Task: estimate the r2SCAN+rVV10 result for SrCaBi6 (space group P4/mmm).
Answer: elastic tensor component C11 56.0 GPa, elastic tensor component C12 47.4 GPa, elastic tensor component C13 45.4 GPa, elastic tensor component C33 57.8 GPa, elastic tensor component C44 19.0 GPa and elastic tensor component C66 18.7 GPa

Q: What does r2SCAN+rVV10 give for RbPbSb (space group P63mc)?
A: The mean atoms-in-molecules (AIM) basin volume for Rb is 31.3 Å3, the mean atoms-in-molecules (AIM) basin volume for Pb is 42.2 Å3 and the mean atoms-in-molecules (AIM) basin volume for Sb is 45.6 Å3.

Task: estimate the r²SCAN result for K3Pu2O7 (space group I4/mmm).
Answer: absolute local spin moment on Pu including SOC 2.20 μ_B

Task: estimate the r²SCAN result for Rb6Si10O23 (space group Amm2).
Answer: effective mass of holes in the a direction 4.3 m_0

Q: What does r²SCAN give for tetragonal triuranium silicide?
A: The electric field gradient Vzz at Si is -0.14 ×10²¹ V/m² and the ηQ(Si) is 0.00.

Q: What does r²SCAN give for WCr2Ni9 (space group P4/mmm)?
A: The σ_abs/V for a small spherical nanoparticle in water at λ = 400–700 nm is 9.0 μm²/μm³ and the σ_abs/V for a small spherical nanoparticle in water at λ = 700–1350 nm is 3.4 μm²/μm³.

Q: What does r²SCAN give for MgTi4Rh5 (space group P4/mmm)?
A: The ε2^inter(0.5 eV) is 78, the ε2^inter(0.75 eV) is 39, the ε2^inter(1 eV) is 28, the ε2^inter(1.25 eV) is 23, the ε2^inter(1.5 eV) is 19 and the ε2^inter(2 eV) is 14.

Q: What does r²SCAN give for La2MgNi2Al3 (space group Cm)?
A: The reflectivity at 450 nm is 54 %, the reflectivity at 550 nm is 57 %, the reflectivity at 633 nm is 55 % and the reflectivity at 650 nm is 55 %.

Task: estimate the r²SCAN result for CaAg2Al3 (space group P6/mmm).
Answer: avg. Bader charge (Ca) 1.40 e, avg. Bader charge (Ag) -1.39 e and avg. Bader charge (Al) 0.46 e

Task: estimate the r2SCAN+rVV10 shifted to the HSE06 gap result for FrBCl4 (space group Pmn21).
Answer: photon energy at which the direct absorption coefficient reaches 1 μm⁻¹ 7.25 eV, calculated blueshift of the absorption onset from the bandgap 0.46 eV, photon energy at which the direct absorption coefficient reaches 10 μm⁻¹ 7.82 eV, direct absorption coefficient at 589 nm 0.00 per μm and ideal solar cell efficiency for a 0.5 μm thick absorber with direct absorption only 0.0 %

Q: What does r2SCAN+U+rVV10 give for (NH4)2Mn3(P2O7)2·2H2O (space group P21/c)?
A: The m*e (∥ layers) is 0.49 m_0, the electron effective mass mn* (density of states) is 0.31 m_0, the effective density of states for electrons at T = 300 K is 4.3e+18 cm⁻³, the ΔE to next CB (same spin) is 1.11 eV, the E_CBM(opposite spin) − E_CBM is 0.10 eV and the hole density-of-states effective mass is 18 m_0.

Q: What does r²SCAN give for WCo2Pt (space group I-4m2)?
A: The modulus of rigidity is 119 GPa, the Young's modulus E is 308 GPa, the Poisson's ratio ν is 0.30, the ρ is 15.8 g/cm³, the B is 252 GPa and the Ranganathan–Ostoja-Starzewski anisotropy index is 1.4.

Q: What does r²SCAN give for Th2SbON (space group I-4m2)?
A: The shortest Th–N bond length is 2.37 Å, the shortest Th–O bond length is 2.37 Å and the shortest Th–Sb bond length is 3.50 Å.

Task: estimate the r2SCAN+U+rVV10 shifted to the HSE06 gap result for MnTcCl6 (space group C2).
Answer: long-wavelength index of refraction 2.06, high-frequency dielectric constant 4.24, n(589 nm) 2.20, long-wavelength Δn 0.079, birefringence Δn at 589 nm 0.148 and photon energy at which the direct absorption coefficient reaches 1 μm⁻¹ 2.61 eV

Task: estimate the r2SCAN+U result for CaNiPt3O8 (space group R-3m).
Answer: B0 85 GPa

Q: What does r2SCAN+rVV10 give for C12H14N2O4SZn (space group P-1)?
A: The electron effective mass mn* (density of states) is 4.4 m_0, the effective density of states for electrons at T = 300 K is 2.3e+20 cm⁻³, the energy separation to the next conduction band is 0.05 eV, the hole effective mass is 13 m_0, the hole density-of-states effective mass is 11 m_0 and the effective valence band density of states (300 K) is 8.7e+20 cm⁻³.